Computed values

B2GP-PLYP-D3(BJ)//ωB97X-D3(BJ) gives gaseous RhF(NH2)⁺ (triplet, cation of: amidofluororhodium) (remark: a ground state's spin is unsure; spin-contaminated) an electronic energy of the quintet relative to the triplet of 0.18 eV.
r2SCAN-D4//ωB97X-D3(BJ) gives gaseous RuFCl2⁺ (triplet, cation of: dichlorofluororuthenium) (remark: a ground state's spin is unsure) an electronic energy of the quintet relative to the triplet of 0.04 eV.
B2GP-PLYP-D3(BJ)//ωB97X-D3(BJ) gives gaseous WS (name: tungsten monosulfide) (remark: a ground state's spin is unsure; spin-contaminated) an electronic energy of the quintet relative to the triplet of 0.23 eV.
B2GP-PLYP-D3(BJ)//ωB97X-D3(BJ) gives gaseous Mo(MeCp)(CO)⁻ (triplet, anion of: carbonyl(methylcyclopentadienyl)molybdenum) (remark: a ground state's spin is unsure; spin-contaminated; an electronic state is unsure) an electronic energy of the quintet relative to the triplet of 0.04 eV.
r2SCAN-D4//ωB97X-D3(BJ) predicts that gaseous Co(O)H2⁻ (triplet, anion of: dihydridooxocobalt) (remark: a ground state's spin is unsure) has an electronic energy of the quintet relative to the triplet of 0.12 eV.
r2SCAN-D4//ωB97X-D3(BJ) gives gaseous IrS⁻ (triplet, anion of: iridium monosulfide) an electronic energy of the quintet relative to the triplet of 0.43 eV.
ωB97M-V//ωB97X-D3(BJ) gives gaseous MoBr(CO)3⁺ (triplet, cation of: bromotricarbonylmolybdenum) an electronic energy of the quintet relative to the triplet of 0.27 eV.
r2SCAN-D4//ωB97X-D3(BJ) predicts that gaseous RuMeCl2⁺ (triplet, cation of: dichloro(methyl)ruthenium) (remark: a ground state's spin is unsure) has an electronic energy of the quintet relative to the triplet of -0.09 eV.